{"formula": "HfTlKF6", "sg": "P312", "xc": "r²SCAN", "lowest optical phonon at the zone centre (negative if imaginary) [cm⁻¹]": -37.05, "mean electronic relative permittivity": 2.179, "long-wavelength refractive index (mean over directions)": 1.476, "birefringence (extraordinary less ordinary index)": -0.080}